Computed values

Sr2SF2(01-11) (space group #164) / r2SCAN / ionization energy 4.79 eV
InTi2C MAX phase / r²SCAN, from the optical spectrum / intraband plasma energy ħω_p 3.62 eV
Sc2GaTe (space group Cmcm) / HSE06 / phonon MFP at 50% of cumulative κ_L at 300 K from the HSE06 Boltzmann transport equation 28.3 nm / fractional four-phonon scattering rate Γ_4/Γ_tot of heat-carrying phonons at 300 K from the HSE06 Boltzmann transport equation (BTE) 10.0 %
MgAs2 (space group #14) / r²SCAN+rVV10 / net spin moment 0.00 μ_B/atom
Ni2MnGa (space group Fm-3m) / r²SCAN+DMFT at 600 K with a fixed double counting, paramagnetic, with an assumed rate for phonons / DMFT-calculated specific electrical resistance at 600 K 74 uOhm cm / paramagnetic DMFT Seebeck coefficient at 600 K 6 μV K⁻¹
GdCr3(BO3)4 (space group R32) / Meep, on r²SCAN+U with the gap of HSE06 / wire-grid extinction ratio (ER) at λ = 193 nm 6.7 dB / wire-grid transmission for the passed polarisation at 193 nm 66 %
Ga2InN3 (space group #36) / DD-RSH-CAM with spin-orbit coupling / calculated DD-RSH-CAM E_g(min. direct) − E_g(fundamental) 0.00 eV
Cd2SrO3 (space group #63) / r2SCAN / cell volume per atom 16.8 Å³/atom